{"compound": "Cd5Se4Te", "space_group": "I4/mmm, #139", "method": "MACE-MPA-0 (machine-learned potential)", "heat of formation [eV atom⁻¹]": -0.44}
{"compound": "MgS", "space_group": "P63mc, #186", "method": "PBE0", "computed band gap [eV]": 5.28}
{"compound": "Ag3P11", "space_group": "Cm", "system": "at 1.5 GPa", "method": "vdW-DF3-opt1", "harmonic mean of the directional hole effective masses [m_e]": 0.353}
{"compound": "VPdAu", "space_group": "Pmmm, #47", "method": "r2SCAN meta-GGA", "length of lattice vector a [Å]": 2.811, "lattice constant b [Å]": 3.830, "c [Å]": 8.346, "density [g/cc]": 13.10, "mean nearest-neighbor separation [Å]": 2.720, "min. Pd–1NN distance [Å]": 2.674}
{"compound": "LuFeSi", "space_group": "Pnma, #62", "method": "PET-OMat-S (machine-learned potential)", "heat of formation [eV atom⁻¹]": -0.61}
{"compound": "MoCuO4", "space_group": "Cmmm", "method": "GGA-PBEsol", "remark": "doubtful", "B0 [GPa]": 105, "expt.": "MoCuO4 (α, P-1): bulk modulus 67 GPa (powder, second-order Birch-Murnaghan fit, B0' fixed at 4, high-pressure XRD)"}
{"compound": "Ga5Al3Se7S", "space_group": "P3m1, #156", "system": "pressurized to 1 GPa", "method": "rev-vdW-DF2", "mean atomic volume [Å3/atom]": 23.8}
{"compound": "Co3Mn2Pd2Ni", "space_group": "P-4m2", "method": "PBEsol+SOC", "net magnetic moment μ [Bohr magnetons per atom]": 1.55}
{"compound": "BaAg2MnS4", "space_group": "I222, #23", "system": "+2.25% [001]/[100] shear strain", "method": "HSE06 hybrid DFT", "density of states within about 0.2 eV of the Fermi energy [states/eV per atom]": 0.209, "spin polarisation near the Fermi level [%]": 69.28, "largest atomic spin magnetic moment [μ_B]": 3.600}
{"compound": "TiPdGe", "space_group": "P-6m2, #187", "method": "OFR2", "density of states within about 0.2 eV of the Fermi energy [states/eV per atom]": 0.494, "⟨vF⟩ [10⁵ m/s]": 3.773}
{"compound": "AuC6F5", "space_group": "Cmcm, #63", "method": "DD-r2SCANH", "computed band gap [eV]": 3.98}
{"compound": "Co2Ag2Ir3", "space_group": "Cm, #8", "method": "GGA-PBEsol", "density of states within about 0.2 eV of the Fermi energy [states/eV per atom]": 1.143, "spin polarisation near the Fermi level [%]": -13.25, "largest atomic spin magnetic moment [μ_B]": 1.685}
{"compound": "K2PdH3Cl", "space_group": "Amm2, #38", "method": "r2SCAN meta-GGA", "electron effective mass m* [m_e]": 0.80}
{"compound": "AgCuCl6", "space_group": "R-3", "system": "at 1.5 GPa", "method": "GGA-PBEsol", "computed band gap [eV]": 0.00}
{"compound": "YAl2BN4", "space_group": "P2/m", "method": "RPA@r2SCAN", "heat of formation [eV atom⁻¹]": -0.62}
{"compound": "Cs3TaO4", "space_group": "Imm2, #44", "method": "PET-MAD-S 1.6+D3(BJ) (machine-learned potential)", "lowest zone-center optical phonon frequency (negative if imaginary) [cm-1]": -52.71}